CdZnTe₂ (P4̄m2) (uniaxial strain ε = +0.8% along [001]) was studied in MS2, where its volume equals 31.0 Å³ per atom.
Within MEAM (force field), MnFe₂Ni₃ (P2/m) (under biaxial strain of -0.75% in the (001) plane) is found to have a volume of 11.5 Å³ per atom.
CoCuZn4Hg4 (Cmm2) (-1.2% uniaxial strain along [100]) was studied in SevenNet-0 (machine-learned potential), where its volume equals 20.8 Å³ per atom.
Within PET-OMAD-S (machine-learned potential), SnTiN₂ (Ima2) is found to have a lowest optical phonon at the zone centre (negative if imaginary) of 85.02 cm⁻¹.
Within MACE-MPA-0 (machine-learned potential), Hg₂AsBr (R3̄m) (remark: without LO-TO splitting) is found to have a top optical phonon of 107 cm⁻¹.
Within DFT-PBE, BaGe (P63/mmc) (started as NiAs type) is found to have an energy of formation of -0.08 eV per atom.
Within DFT-r2SCAN, AuCuNiSn (Pmn2₁) is found to have a density of states within about 0.2 eV of the Fermi level of 0.425 states/eV per atom.
Fe5GaC2 (I4/mcm) was studied in DFT-PBE, where its volume equals 9.9 Å³ per atom.